Calculated properties

Crystal & Symmetry & Case & Theory & Remark & Result \\
\hline
pristine Si(100) in the p(2×2) asymmetric-dimer structure & - & one impact of a neutral 25 eV C atom, 0 K slab, normal-incidence trajectory whose line lies 1.79 Å from one Si at the top and 0.84 Å from another Si 1.4 Å under the top, taken at the projectile's force maximum & DFT (r2SCAN) & not checked against measurements; one trajectory, not a mean & relative potential energy (reference: substrate at rest, projectile far from the surface) 7.58 eV \\
Si3N4(0001) (β phase, NH2: 6.0 nm⁻², NH: 6.0 nm⁻²) & - & C atom (in C6H14O3V; bonded to H, O and 2 C; one of 2 alike) of the adsorbed product of the step N-H* + VO(OiPr)3 → N-VO(OiPr)2* + iPrOH, adsorbate coverage of 0.67 per nm² & PBEsol ΔSCF on r2SCAN+rVV10 geometries & not checked against measurements; the product may have lower forms & core-level C 1s binding-energy shift (relative to C bonded to H, O and 2 C in gaseous VO(OiPr)3) -1.27 eV \\
hafnon (HfSiO4) & - & Y substitutional on Hf neighboring a F substitutional on O, -1 charge state, S = 1/2, symmetry close to Cs & DD-PBE0 on HSE06 geometries & this charge is never the stable one & total fluorine spin population 0.00 electrons; total hafnium spin population 0.05 electrons; total oxygen spin population 0.41 electrons; total silicon spin population 0.54 electrons; total yttrium spin population 0.00 electrons \\
TiN & Fm-3m & diffusion of interstitial Cr & PBEsol on r2SCAN geometries & not checked against measurements & barrier to long-range 3D migration 0.55 eV; formation energy of the highest transition state for Cr migration, referenced to bulk Cr 8.07 eV \\
gaseous ZrCl4(OH2) & - & name: aquatetrachlorozirconium & binary-encounter-Bethe (BEB) theory on G0W0 levels//ωB97X-D3(BJ) & not checked against measurements & total cross section for ionization by electron impact at 12 eV 0.136 Å²; total cross section for ionization by electron impact at 15 eV 2.90 Å²; total cross section for ionization by electron impact at 20 eV 7.88 Å²; total cross section for ionization by electron impact at 30 eV 14.3 Å²; total cross section for ionization by electron impact at 50 eV 19.4 Å²; total cross section for ionization by electron impact at 70 eV 20.3 Å² \\
amorphous InGaZnO_x (In/Ga/Zn molar ratio 1/4/1) & - & Zn atom (bonded to 4 O; 2.31 Å from the defect) at interstitial H (charge +1; as a hydroxyl; nearest metals Ga at 2.3 Å, Zn at 2.3 Å, Ga at 2.4 Å, Ga at 2.5 Å and In at 2.8 Å) & DFT (r2SCAN) & such values missed their lab check; a learned potential made the glass & ⁶⁷Zn quadrupole coupling constant (C_Q) 29.2 MHz; quadrupolar asymmetry parameter ηQ 0.13 \\
Mo & Im-3m & Mn_Mo-H_i pair, 108-atom host supercell & RPBE on rescaled r2SCAN geometries & not checked against measurements; the functionals find different magnetic states & binding energy Eb in the most energetically favorable arrangement identified (positive values indicate attraction) 0.264 eV \\
SiC & P63mc & Ni interstitial at the C core of the vacancy-type Frank partial, 4H polytype, b = 1/4[0001], line direction ⟨11-20⟩, fault plane (0001), lowest-energy core found, one defect every 12.3 Å along the line & DFT (r2SCAN) & this method missed its lab check in Si; the clean core has a lower form, which was corrected for; the core shifts or is rebuilt, so it depends on the defects' spacing & Eb to the dislocation (Eb > 0 attractive), EF − E_VBM = 0.57 eV 4.49 eV; Eb to the dislocation (Eb > 0 attractive), EF − E_VBM = 1.74 eV 3.91 eV \\
reaction Ir(hfac)(CO)* → Ir(hfac)* + CO* on Ir(100) & - & hfac: hexafluoroacetylacetonate & harmonic transition-state theory on optB88-vdW//rev-vdW-DF2 & the same calculation in rev-vdW-DF2 missed its lab check on barriers; the barrier may be far too high, as the path may not begin at the reactant's lowest pose & log10 of the reverse rate constant in s⁻¹ at 300 °C, per site at unit coverages 9.7 \\
reaction Al(MeCp)I* → Al(MeCp)* + I* on Al-terminated D023-ZrAl3(110) & - & - & RPBE//rev-vdW-DF2 & this method puts whole depositions too far uphill & energy of reaction with all species adsorbed separately -0.40 eV \\
gaseous VF4 & - & name: vanadium tetrafluoride & binary-encounter-Bethe (BEB) theory on G0W0 levels//ωB97X-D3(BJ) & not checked against measurements; a structure keeps a stray imaginary mode & maximum total electron-impact ionization cross section 7.86 Å²; electron energy at the ionization cross section maximum 120 eV \\
α-cristobalite SiO2(101) with a single-silanol density of 4.9 nm⁻² & - & band of the bend of CH bonded to two C and Hf (the 2nd highest in wavenumber of 6 such; 2 modes per cell) at the reacting site after the step O-H* + HfCp2Cl2 → O-Hf(C5H5)2Cl* + HCl, in-plane cell area of 1.6 nm² & DFT-PBEsol & not checked against measurements; the product may have lower forms; rough, from few k-points & in-plane infrared intensity Ix + Iy per cell 1.4 km/mol \\
Si-doped wurtzite AlN with Si on 6.25% of cation sites and charge-compensating vacancies on 2.08% of cation sites & - & (0001) film, in-plane biaxial strain -2%, a single quasi-random Al44Si3N48 configuration, best (lowest) unconstrained path found for reversing P in 48 f.u. & DFT-PBEsol & not checked against measurements & polarization switching barrier 78.3 meV per formula unit \\
InAl7N8 & Cm & Pd substitutional on In, ordered alloy & hybrid DFT (HSE06) & - & emission bandwidth at 300 K for hole capture by a center of charge -1 0.48 eV \\
monoclinic ZrO2 & - & Pb substitutional on Zr, charge +1, spin 1/2, about C1 symmetry, nucleus: O with 3 Zr at 2.06 to 2.14 Å, 4.94 Å from the atom with the most spin & DD-PBE0 on HSE06 geometries & - & isotropic part of the ¹⁷O hyperfine tensor -2.99 MHz; A_dip(¹⁷O) (A∥ = A_iso + 2A_dip) -3.95 MHz; ¹⁷O CQ 0.65 MHz; net spin within the atom's Voronoi cell 0.023 electrons \\
gaseous Sb(SiMe3)Cl2 & - & name: dichloro(trimethylsilyl)antimony & G0W0@ωB97X-D3(BJ)//ωB97X-D3(BJ) & - & EB of occupied level 1 (numbered from the HOMO, degenerate levels grouped) 8.7 eV \\
amorphous InGaZnO_x (In/Ga/Zn molar ratio 1/1/2) & - & O atom (bonded to 2 In, 1 Ga and 1 Zn; 3.38 Å from the defect) at interstitial H (charge +1; as a hydroxyl; nearest metals Ga at 2.4 Å, Zn at 2.5 Å, Ga at 2.7 Å, Zn at 2.8 Å and In at 2.9 Å) & HSE06 on r2SCAN geometries & such values missed their lab check; a learned potential made the glass & ¹⁷O quadrupole coupling C_Q (eQV_zz/h) -2.93 MHz \\
amorphous InGaZnO_x (In/Ga/Zn molar ratio 2/3/1) & - & In atom (with a share of the trapped electrons; neighbours O at 2.14, 2.15 and 2.17 Å; nearest metal Ga at 2.69 Å; 1.69 Å from the defect) at an O vacancy (charge 0; the missing O was bonded to 1 In and 2 Ga; nearest metals Ga at 1.6 Å, In at 1.7 Å, Ga at 2.8 Å, Ga at 3.2 Å and Ga at 3.6 Å) & HSE06 on r2SCAN geometries & such values missed their lab check, which had only other elements; a learned potential made the glass; includes a lasting rearrangement of the glass & ¹¹⁵In nuclear quadrupole coupling constant (C_Q) -357 MHz; quadrupolar asymmetry parameter ηQ 0.21 \\
non-crystalline Ga-Zn oxide of metal composition Ga:Zn = 1:2 & - & hydroxyl's O at interstitial H (charge -1; with two electrons trapped on metals) & LAK on r2SCAN geometries & such values missed their lab check; a learned potential made the glass; some sites may ionize in a larger cell; some sites aren't minima in HSE06; most sites include a lasting rearrangement of the glass; most sites are probably less stable than at charge +1 & average absolute ¹⁷O quadrupole coupling constant C_Q for the 10 sites where O is bonded to 1 Ga and 2 Zn 5.09 MHz; ⟨abs(C_Q)⟩ of ¹⁷O over 6 sites bonded to 2 Zn 6.46 MHz; ⟨abs(C_Q)⟩ of ¹⁷O over 8 sites bonded to 3 Zn 5.78 MHz \\
F ligand detachment on Al-terminated Ni2Al3(10-11) (Al(N(CH3)2)F → Al(N(CH3)2) + F, all species adsorbed) & - & - & r2SCAN+rVV10//rev-vdW-DF2 & this method puts whole depositions too far uphill & energy of reaction with all species adsorbed separately 0.10 eV \\
AlH2(dmap) adsorbed on Al/Cu-terminated θ-CuAl2(101) & - & dmap: 1-dimethylamino-2-propoxide & rev-vdW-DF2 & this method missed its lab check; a bond is so stretched that an adsorbate may be little more than its pieces & adsorption energy ΔE_ads (exothermic negative) -1.74 eV; ΔE_form, energy zero set by solid Al and CH4, H2O, NH3 and H2 gases 1.99 eV \\
gaseous PdF2 & - & name: palladium difluoride & G0W0@ωB97X-D3(BJ)//ωB97X-D3(BJ) & not checked against measurements; a ground state's spin is unsure & EB of occupied level 13 (numbered from the HOMO, degenerate levels grouped) 16.0 eV; EB of occupied level 14 (numbered from the HOMO, degenerate levels grouped) 16.3 eV; EB of occupied level 15 (numbered from the HOMO, degenerate levels grouped) 16.4 eV; EB of occupied level 16 (numbered from the HOMO, degenerate levels grouped) 17.5 eV; EB of occupied level 17 (numbered from the HOMO, degenerate levels grouped) 35.0 eV; EB of occupied level 18 (numbered from the HOMO, degenerate levels grouped) 35.6 eV \\
cubic Y2O3 & Ia-3 & interstitial H neighboring a F substitutional on O, charge -1, spin 1/2, about C1 symmetry, nucleus: O with 4 Y at 2.22 to 2.28 Å, 4.02 Å from the atom with the most spin & DD-PBE0 on HSE06 geometries & - & isotropic part of the ¹⁷O hyperfine tensor -15.8 MHz; A_dip(¹⁷O) (A∥ = A_iso + 2A_dip) -3.58 MHz; ¹⁷O CQ -0.83 MHz; net spin within the atom's Voronoi cell 0.066 electrons \\
amorphous InGaZnO_x (In/Ga/Zn molar ratio 1/2/1) & - & O atom (neighbours Zn at 1.87 Å (which has 4 O), Ga at 1.90 Å (3 O), In at 2.04 Å (5 O); 3.27 Å from the defect) at an O vacancy (charge 0; the missing O was bonded to 2 Ga and 1 Zn; nearest metals Zn at 1.6 Å, Ga at 1.7 Å, Ga at 2.3 Å, Ga at 2.8 Å and Zn at 3.7 Å) & DFT (r2SCAN) & such values missed their lab check; a learned potential made the glass & ¹⁷O quadrupole coupling C_Q (eQV_zz/h) 6.11 MHz; quadrupolar asymmetry parameter ηQ 0.42 \\
gas-phase reaction Rh(C2H4)2(acac) + H2O → RhH(C2H4)2(acac)(OH) & - & acac: acetylacetonate & ωB97M-V//ωB97X-D3(BJ) & this method missed its lab check on transition metals' reaction enthalpies & enthalpy of reaction at 298 K 90.2 kJ mol⁻¹ \\
alpha-Al2O3 & R-3c & interstitial H neighboring a Hf substitutional on Al, μ_tot(q = +1) = 1 μB, μ_tot(q = 0) = 0 μB & HISS & one charge is never the lowest (negative U) & offset ΔQ of the potential energy curve minima for charge states +1 and 0 2.32 amu^½ Å; max. atomic displacement, +1/0 0.23 Å \\
amorphous Ga-Zn oxide (Ga:Zn = 1:5) & - & O atom (bonded to 4 Zn at 1.97 to 2.09 Å), defect-free, quenched sample 3 & r2SCAN with semicore states & such values missed their lab check; a learned potential made the glass & ¹⁷O quadrupole coupling C_Q (eQV_zz/h) 2.35 MHz \\
the aqueous oxidation of the In-As bond of In(OH)2(H2O)-AsH2 (a cluster model of InAs) by Cl2 & - & 3 further explicit waters, etchant at 1 mol/L, multistep oxidation & ωB97M-V/C-PCM//B3LYP-D4 & this method missed its lab check; another path, with a much lower barrier, may be taken instead; rough, as its top isn't a saddle; the metal has fewer neighbors than in many solids, so may react far more easily than its film; the metal may hold too few waters; ωB97M-V's barriers on metals are below measured ones & activation free energy at 25 °C (largest rise from the reactants or any earlier minimum) 7.8 kJ mol⁻¹; base-10 logarithm of the per-bond Eyring rate in s⁻¹ at 25 °C and an etchant concentration of 1 mol L⁻¹ 11.4 \\
reaction of H2O2 with YCl2(H2O)–OY(OH)2(H2O) (model compound for Y2O3) in water that cleaves the Y–O linkage but not the reagent's O–O bond & - & with 3 extra explicit water molecules and 1 M etchant, route where the new group first attaches to the metal & ωB97M-V/SMD//B3LYP-D4 & this method missed its lab check; a structure keeps a stray imaginary mode; includes the metal's uptake of water; the metal may hold too few waters; forms with a further bridge, which can be much lower, were left out & Gibbs energy change at 25 °C from the separated reactants to the first intermediate (bond uncleaved, metal bearing a new group other than water) -115.1 kJ mol⁻¹ \\
acid hydrolysis of the Hf–O bond in the HfO2 cluster model Hf(OH)3-OHf(OH)3 by aqueous H3O⁺ & - & hydrolysis reaction, 4 additional explicit waters, etchant concentration 1 mol/L & r2SCAN-D4/SMD//B3LYP-D4 & this method missed its lab check; the metal has fewer neighbors than in many solids, so may react far more easily than its film; the metal may hold too few waters; ωB97M-V's barriers on metals are below measured ones; forms with a further bridge, which can be much lower, were left out & activation free energy at 25 °C (largest rise from the reactants or any earlier minimum) 53.1 kJ mol⁻¹; base-10 logarithm of the per-bond Eyring rate in s⁻¹ at 25 °C and an etchant concentration of 1 mol L⁻¹ 3.5 \\
A-type La2O3 & - & interstitial H neighboring interstitial H, charge 0, C2h symmetry, local vibrational mode: the 2nd highest of 4, mainly a rattling of the whole H2 molecule & DFT (r2SCAN) & - & harmonic frequency 807 cm^-1; harmonic frequency with both H atoms of the defect replaced by D 590 cm^-1 \\
one carbon atom introduced into the amorphous Ru72B28 structure & - & in one cell, at the highest saddle of the easiest endless path, with nearby atoms Ru 1.87, Ru 1.91, Ru 1.96, Ru 2.22 Å away & DFT (r2SCAN) & a learned potential made the glass & net Bader charge of the carbon atom -0.63 e; approximate volume change per added C atom 9.1 Å^3; maximum host-atom displacement (Ru atom) 0.79 Å \\